DFT results

ScS2 (P21/c), spin-unpolarized; r2SCAN+rVV10; ρ_calc 3.46 g/cc; cohesive energy Ec 5.15 eV per atom
Th2Ni5B4 (C2/m); DFT-r2SCAN; ρ_calc 9.69 g/cc; energy relative to competing phases 7 meV per atom; cohesive energy Ec 5.98 eV per atom; electronic density of states at the Fermi level N(EF) 0.28 per eV per atom